{"formula": "In8Al", "sg": "I4/mmm", "case": "(100) surface, 15.2 Å film", "xc": "HISS", "calculated band gap Eg [eV]": 0.0}